DFT results

r2SCAN+rVV10 predicts that a single Hf adatom on Cu(110) (remark: this method missed its lab check on barriers; the adatom is metastable, as it's lower once it enters or rearranges the surface; the adatom is partly embedded, or the surface buckles under it) has a hopping diffusion barrier in the easiest direction of 0.201 eV, a hopping diffusion barrier in the second easiest direction of 2.238 eV and a barrier for exchange with a surface atom of 0.039 eV. DFT (PBEsol) gives a single W adatom on Ru(0001) with 0.25 ML Zr substituted into the top layer (remark: not checked against measurements; the added element's arrangement is assumed) a hopping diffusion barrier in the easiest direction of 2.424 eV. DFT (PBEsol) predicts that a single Ag atom adsorbed on a two-monolayer pseudomorphic Ag film on Pt(111) (remark: not checked against measurements; the added element's arrangement is assumed) has a hopping diffusion barrier in the easiest direction of 0.045 eV.